Simulation summary

| Compound | Symmetry | Case | Theory | Result |
|---|---|---|---|---|
| orthorhombic PdPtGeSi | Pmn21 | fixed PtNiGeSi cell | r²SCAN | average nearest-neighbor distance 2.404 angstrom; mean bond length between the Pd site and its 10 nearest neighbours 2.626 angstrom |
| trigonal BaSi2 | P-3m1 | +5.4% shear strain between [0001] and [1-100] | r²SCAN | average nearest-neighbor distance 2.710 angstrom; shortest Si–X distance (X in the first shell) 2.430 angstrom; largest Si–ligand distance in the first coordination shell 2.460 angstrom |
| Sn3SeTe2 | Immm | on the lattice of Pb3SeTe2 | r²SCAN | average nearest-neighbor distance 3.166 angstrom; mean bond length between the Sn site and its 6 nearest neighbours 3.211 angstrom |
| orthorhombic indium gallium aluminum phosphide (InGaAlP3) | C2221 | fixed InGaAlAs3 cell | r²SCAN | average nearest-neighbor distance 2.488 angstrom; mean bond length between the P site and its 4 nearest neighbours 2.519 angstrom |
| InRhTe2 | R-3m | on the lattice of AuRhTe2 | GGA-PBEsol | average nearest-neighbor distance 2.606 angstrom; mean bond length between the In site and its 2 nearest neighbours 2.674 angstrom |
| Ti2Pt2GeSi | P-4m2 | +2.4% biaxial strain in the (001) plane, other dimensions held | r²SCAN | average nearest-neighbor distance 2.592 angstrom; shortest Ge–X distance (X in the first shell) 2.625 angstrom; largest Ge–ligand distance in the first coordination shell 2.625 angstrom |
| monoclinic PtSeTe | C2/m | +0.75% shear deformation between [010] and [001] | r2SCAN+D3(BJ) | average nearest-neighbor distance 2.575 angstrom; shortest Pt–X distance (X in the first shell) 2.522 angstrom; largest Pt–ligand distance in the first coordination shell 2.684 angstrom |
| tetragonal Cu-Sn compound Cu4Sn | I4/m | (001) in-plane biaxial strain of +1.6%, no out-of-plane cell relaxation | r²SCAN | average nearest-neighbor distance 2.588 angstrom; shortest Sn–X distance (X in the first shell) 2.689 angstrom; largest Sn–ligand distance in the first coordination shell 2.741 angstrom |
| Mg3ZnO4 | C2/m | +1.6% biaxial strain in the (010) plane, other dimensions held | r²SCAN | average nearest-neighbor distance 2.119 angstrom; shortest O–X distance (X in the first shell) 2.110 angstrom; largest O–ligand distance in the first coordination shell 2.163 angstrom |
| NaCuHgSnS4 | I-4 | on the lattice of AgCuHgSnS4 | r²SCAN | average nearest-neighbor distance 2.368 angstrom; mean bond length between the Na site and its 4 nearest neighbours 2.620 angstrom |
| wurtzite zinc monoselenide | P63mc | (10-10) in-plane biaxial strain of -4.5%, no out-of-plane cell relaxation | r²SCAN | average nearest-neighbor distance 2.376 angstrom; shortest Se–X distance (X in the first shell) 2.376 angstrom; largest Se–ligand distance in the first coordination shell 2.390 angstrom |
| monoclinic RbHI2 | C2/c | fixed CsHI2 cell | r2SCAN+rVV10 | average nearest-neighbor distance 2.275 angstrom; mean bond length between the Rb site and its 2 nearest neighbours 3.332 angstrom |
| tetragonal Al2SiTe | I-42d | +0.75% shear deformation between [001] and [100] | HSE | average nearest-neighbor distance 2.507 angstrom; shortest Te–X distance (X in the first shell) 2.736 angstrom; largest Te–ligand distance in the first coordination shell 2.744 angstrom |
| ScAu4Sn | P6/mmm | on the lattice of YAu4Sn | r²SCAN | average nearest-neighbor distance 2.881 angstrom; mean bond length between the Sc site and its 14 nearest neighbours 3.126 angstrom |
| SnO | Pmn21 | +1.2% shear strain between [100] and [001] | r2SCAN+rVV10 | average nearest-neighbor distance 2.118 angstrom; shortest O–X distance (X in the first shell) 2.118 angstrom; largest O–ligand distance in the first coordination shell 2.129 angstrom |
| tetragonal tungsten niobium antimonide (W2NbSb) | P42/mmc | fixed Ta2NbSb cell | r²SCAN | average nearest-neighbor distance 2.699 angstrom; mean bond length between the W site and its 14 nearest neighbours 3.062 angstrom |
| orthorhombic Ni-Cu-Al compound NiCuAl | Imma | fixed TiCuAl cell | r²SCAN | average nearest-neighbor distance 2.517 angstrom; mean bond length between the Ni site and its 16 nearest neighbours 2.967 angstrom |
| VMoSi3Ge | Cm | +4.5% biaxial strain in the (100) plane, other dimensions held | r²SCAN | average nearest-neighbor distance 2.597 angstrom; shortest V–X distance (X in the first shell) 2.623 angstrom; largest V–ligand distance in the first coordination shell 2.729 angstrom |
| rhombohedral lanthanum scandium sulfide (LaScS2) | R3m | fixed LaYS2 cell | r²SCAN | average nearest-neighbor distance 2.770 angstrom; mean bond length between the Sc site and its 6 nearest neighbours 2.720 angstrom |
| monoclinic CdKClBr2 | P21/m | fixed RbCdClBr2 cell | r²SCAN | average nearest-neighbor distance 2.763 angstrom; mean bond length between the K site and its 8 nearest neighbours 3.493 angstrom |
| tetragonal LuSeF | P4/nmm | fixed LaSeF cell | r²SCAN | average nearest-neighbor distance 2.760 angstrom; mean bond length between the Lu site and its 4 nearest neighbours 2.599 angstrom |
| orthorhombic Al3InP3Sb | Pmm2 | (001) in-plane biaxial strain of +3%, no out-of-plane cell relaxation | HSE | average nearest-neighbor distance 2.500 angstrom; shortest Sb–X distance (X in the first shell) 2.654 angstrom; largest Sb–ligand distance in the first coordination shell 2.654 angstrom |
| rhombohedral boron nitride | - | uniaxial ε_[11-20] = +3%, ε_⊥ = 0 | r2SCAN+rVV10 | average nearest-neighbor distance 1.452 angstrom; shortest B–X distance (X in the first shell) 1.452 angstrom; largest B–ligand distance in the first coordination shell 1.474 angstrom |
| orthorhombic tantalum zirconium titanium nitride (Ta2ZrTiN4) | Cmmm | fixed Hf2ZrTiN4 cell | r²SCAN | average nearest-neighbor distance 2.205 angstrom; mean bond length between the Ta site and its 6 nearest neighbours 2.237 angstrom |